DFT results

formula & space group & theory & remark & electron effective mass [m_0] \\
\hline
FrCsPb$_2$F$_6$ & Fm$\bar{3}$m & MS-PBEl & - & 0.44 \\
Rb$_2$LaBiS$_4$ & P2/m & DFT (LDA) & doubtful & 0.40 \\
Al$_2$Si$_2$O$_7$ & C2/m & TM & - & 0.41 \\
CsRbLi$_4$Sb$_2$ & Pmm2 & TASK & doubtful & 0.37 \\